Computed values

We ran r²SCAN on Ag2BeSiO4 in I-4 and found that its modulus of rigidity is 45 GPa and its Young's modulus is 122 GPa.
We ran HSE on La2ScGa5O12 in C2 and found that its formation energy from the elements is -2.62 eV per atom.
We ran HSE on MgGaAlO4 in Imma and found that its calculated energy band gap is 5.29 eV.
When YAuS2 in R-3m, #166 (carriers: holes) is calculated with a model fitted to full electron-phonon transport (PBEsol, on bands fitted to HSE06's, with spin-orbit coupling), the optimal orientation-averaged p-type S²σ from a model fitted to full e-ph matrix elements is 3.1 μW/(cm K²).
When Th3P4-type Th3Sb4 is calculated with G0W0 with spin-orbit coupling, the calculated energy band gap is 0.00 eV.
When Mg3Sb2 in P213, #198 (temperature: 300, bands: hse06, carriers: electrons, doping: 19) is calculated with AMSET without the carriers' screening of phonons (r2SCAN's bands fitted to HSE06's, with spin-orbit coupling), the n-type carrier mobility at 300 K computed with AMSET is 51 cm2/V·s, the AMSET-calculated n-type mobility at 300 K along the axis with the second-highest mobility is 51 cm2/V·s, the polar optical phonon (POP) fraction of intrinsic electron scattering at 300 K is 92 %, the Fröhlich scattering rate for electrons in the pristine material at 300 K is 54.1 per ps, the μ_e (n = 10¹⁹ cm⁻³, 300 K, AMSET) is 35 cm2/V·s and the electrical conductivity σ calculated with AMSET for 10¹⁹ cm⁻³ electron doping at 300 K is 56 S/cm. In experiments on Mg3Sb2 (P-3m1), the electron mobility is 20 cm²/(V s) (298 K).
We ran r2SCAN+rVV10 on GeSeS in I212121, #24 and found that its average volume per atom is 25.2 Å3/atom.
When cubic HfV2O7 in Pa-3, #205 is calculated with r2SCAN+U+rVV10, the calculated density is 3.76 g/cm3 and the signed distance to the hull of all other phases (positive above) is 3 meV/atom.
We ran r2SCAN+rVV10 on YBi3Te6 in R-3m, #166 (temperature: 300) and found that its lattice thermal conductivity along the most conductive direction at 300 K (BTE, r2SCAN) is 1.95 W m⁻¹ K⁻¹, its average lattice thermal conductivity κ_L at 300 K without isotope scattering (Boltzmann transport equation, r2SCAN) is 1.53 W m⁻¹ K⁻¹, its 4-phonon to total scattering rate ratio for heat-carrying modes (phonon BTE, r2SCAN, 300 K) is 6.9 %, its phonon MFP at 50% of cumulative κ_L at 300 K from the Boltzmann transport equation with r2SCAN is 58.1 nm, its κ_lat along the a axis at 300 K from the phonon Boltzmann equation in r2SCAN is 1.95 W m⁻¹ K⁻¹ and its BTE-calculated b-direction phonon thermal conductivity κ_ph at 300 K in r2SCAN is 1.95 W m⁻¹ K⁻¹.
When CuNbO3 in R3c, #161 is calculated with at 0 K, r2SCAN, the max. clamped EO coefficient r_ij is 107.31 pm/V, the maximum clamped electro-optic figure of merit n³r is 3249.7 pm/V and the maximum clamped n³r/ε (ε along the applied field) is 28.70 pm/V.
When the (010) surface of Ba3Sc2IrO9 in Immm is calculated with r²SCAN, the E_surf is 1.18 J/m2.
We ran ensemble Monte Carlo (on r2SCAN's valleys corrected by HSE06) on hexagonal GaP and found that its electron drift velocity under an applied field of 20 kV/cm is 0.67 10⁷ cm/s.
We ran r2SCAN+U on CaFeSb4O12 in P-1, #2 and found that its modulus of rigidity is 51 GPa and its Young's modulus is 133 GPa.
We ran r²SCAN on CaGdTiTaO7 in Imma and found that its B_0 is 181 GPa.
When the (11-20) Al5BiSb4 surface in R3m, #160 is calculated with r2SCAN+rVV10, the VBM depth below vacuum is 4.95 eV.
When K2HgSiO4 in I-4, #82 is calculated with r²SCAN, the calculated density is 4.84 g/cm3 and the E_coh is 4.24 eV per atom.
When ullmannite-type IrSbSe is calculated with r2SCAN with the gap of HSE06, with independent particles, the extinction coefficient κ of the film at a wavelength of 365 nm is 2.49 and the refractive index n of the film at 365 nm is 4.35.
We ran r2SCAN+rVV10 on NaLiMgSiS4 in Pc, #7 and found that its modulus of rigidity is 15 GPa and its Young's modulus is 40 GPa.
We ran r²SCAN on ZnAlGeN3 in C222, #21 and found that its formation energy from the elements is -0.73 eV per atom.
We ran HSE on two-layer pseudowollastonite (CaSiO3) in C2/c, #15 and found that its calculated energy band gap is 6.55 eV.
When TlBi2 in P6/mmm, #191 is calculated with GGA-PBEsol, the ω_ln is 5.1 meV, the clean-limit London penetration depth is 37 nm, the ξ_0 (clean limit) is 155 nm, the Fermi-surface variation of the superconducting energy gap Δ is 42 % and the product λ⟨ω²⟩ of EPC constant and mean square phonon frequency is 43 meV².
We ran HSE on Ba2AgF8 in Immm, #71 and found that its calculated minimum vertical gap between the valence and conduction bands is 3.14 eV.
We ran r2SCAN+rVV10 on the (310) LiTe3 surface in Im-3m, #229 and found that its E_surf is 0.34 J/m2.
When Na4F in R-3m, #166 (spin-orbit: if heavy) is calculated with r²SCAN, the line resistivity at 8 nm linewidth and 300 K (square cross-section, r2SCAN with any spin-orbit coupling correction) is 14.1 micro-ohm cm.